DFT results

Ba2(CN2)ICl in Cm; r2SCAN+rVV10; electric field gradient (EFG) Vzz at chlorine nuclei -1.32 ×10²¹ V/m²; (Vxx − Vyy)/Vzz at the Cl site 0.90; modulus of the chlorine nuclear quadrupole coupling e²Qq/h 2.61 MHz; frequency of the uppermost Cl NQR line 1.47 MHz